Calculations on a Tb_{Sr} center in AlTbSr₂Se₅ in Cmc2₁ (4a site at x = 0, y = 0.12, z = 0.36, growth conditions giving the lowest defect formation energy) with r²SCAN+rVV10 with HSE06 band edges (remark: further charges may be stable) yield a formation energy with the Fermi level at midgap of -0.19 eV.